Formula  Space group  Case  Theory  Remark  Result
hexagonal uranium rhenium boride (UReB3)  P6_3/mmc, No. 194  hafnium at the uranium position (Hf_U), 1/6 substitution  hybrid DFT (HSE06)  -  N(E) within ~0.4 eV of EF 0.248 states/eV per atom
tetragonal TaNb2Cd2 intermetallic  I4/mmm, No. 139  -  DFT (r2SCAN)  -  N(E) within ~0.4 eV of EF 0.605 states/eV per atom; E_mix (ref. Ta3Cd2 and Nb3Cd2, both I4/mmm) -4.106 meV/atom
MoIr2Co  Cmcm  neutral Co vacancy, 32-atom cell  DFT (PBEsol)  -  N(E) within ~0.4 eV of EF 0.809 states/eV per atom
tetragonal SrMg2Rh2 intermetallic  I4/mmm, No. 139  lithium at the magnesium position (Li_Mg), 1/10 substitution  DFT (r2SCAN)  -  N(E) within ~0.4 eV of EF 0.589 states/eV per atom
W2MoAl  Ama2  -  DFT (LDA)  -  N(E) within ~0.4 eV of EF 0.401 states/eV per atom
Pd9Sn2Bi  P4/mmm  -  hybrid DFT (HSE06)  -  N(E) within ~0.4 eV of EF 0.268 states/eV per atom
ScMnRuSi2  I-4m2  neutral Si vacancy, 25-atom cell  DFT (r2SCAN)  -  N(E) within ~0.4 eV of EF 0.514 states/eV per atom; spin polarization near EF -1.92 %; total magnetic moment per cell 15.44 μ_B; largest atomic spin magnetic moment 3.479 μ_B
orthorhombic Sr5Ga2Bi intermetallic  Fmmm, No. 69  zinc at the gallium position (Zn_Ga), 1/8 substitution  vdW-DF3-opt1  doubtful: the average over energy may be far from the value at the Fermi level itself, and can even change the other way  N(E) within ~0.4 eV of EF 0.847 states/eV per atom